Calculated properties

* Mn₇F₁₆ (space group R3̄, no. 148): r2SCAN+U rms displacement along one axis at 0 K (Mn) 0.045 Å, rms displacement along one axis at 0 K (F) 0.068 Å